orthorhombic perovskite MgTiO3 (space group Pnma) was studied in DFT (PBEsol), where its m$_h$* (harmonic average over directions) equals 0.706 m0.

Within DFT-LDA, a (100) slab of tetragonal Mn$_2$B (space group I4/mcm, tetragonal) (7.5 Å film) (remark: doubtful) is found to have a net magnetic moment μ of 0.43 μB/atom.

Within HSE06 hybrid DFT, monoclinic Fe$_2$Ir$_2$Rh$_2$Pt$_3$ (space group Cm, monoclinic) (remark: not the ground state; doubtful) is found to have an enthalpy of formation of -0.21 eV per atom.

Within SCAN+rVV10, cubic MnCu$_2$In (space group Fm$\bar{3}$m, cubic) is found to have a DOS near E$_F$ (about ±0.2 eV) of 0.327 states/eV per atom, a mean Fermi velocity ⟨v$_F$⟩ of 8.445 10⁵ m/s, a spin polarisation of the electronic states near the Fermi level of -20.18 % and a largest local spin magnetic moment μ$_{spin}$ of 3.993 Bohr magnetons.